First-principles data

K3PdCl5 (space group P4/mbm) by r²SCAN+rVV10 → enthalpy of formation -1.8 eV per atom
K3NaIrO6 (space group R-3c) by DFT (r2SCAN) → largest sphere-integrated spin magnetic moment 0.34 μ_B, energy of the most stable non-altermagnetic spin configuration with respect to the most stable altermagnetic one -3.8 meV per magnetic atom
HfNi4B4 (space group P4_2/nmc) by DFT (r2SCAN) → interband imaginary permittivity ε″ at 3 eV 9.8, interband imaginary permittivity ε″ at 5 eV 9.7
Li3Ba2TaN4 (space group C2/c) by r²SCAN shifted to the HSE06 gap → long-wavelength index of refraction 2.30, ε_inf 5.30, index of refraction at 589 nm 2.41, long-wavelength Δn 0.041, birefringence at a wavelength of 589 nm 0.050, νd 15
Cd2Sn2As3P (space group C2) by hybrid DFT (HSE06) → computed lowest direct bandgap 0.51 eV, computed fundamental gap including spin–orbit effects 0.44 eV, computed lowest direct energy gap with spin–orbit effects 0.44 eV
C28H24N2S2 (space group P-1) by r²SCAN+rVV10 → single-crystal elastic constant C24 -6.9 GPa, single-crystal elastic constant C25 0.4 GPa, single-crystal elastic constant C26 -0.9 GPa, single-crystal elastic constant C34 0.1 GPa, single-crystal elastic constant C35 0.5 GPa, single-crystal elastic constant C36 1.6 GPa
CsCu2IBrCl (space group P21/m) by r²SCAN+rVV10 → dE_g/dP 64.2 meV/GPa, computed dE_g/d ln V -1.15 eV, computed direct-gap volume deformation potential aV -1.15 eV, bulk modulus (K) 18.0 GPa
C24H14N2 (space group P2_1) by r²SCAN+rVV10 shifted to the HSE06 gap → long-wavelength index of refraction 1.97, ε_inf 3.87, index of refraction at 589 nm 2.12, long-wavelength Δn 0.356, birefringence at a wavelength of 589 nm 0.449, νd 6.3